{"compound": "tetragonal vanadium trialuminide", "space_group": "I4/mmm, tetragonal", "system": "tetragonal D0_22, Al excess of 0.2 at.%", "method": "r²SCAN + dilute-defect thermodynamics", "remark": "this method missed its lab check on diffusion in compounds", "c-axis effective activation energy for diffusion mediated by Al vacancies at 300 °C, E_f + Em [eV]": 3.67}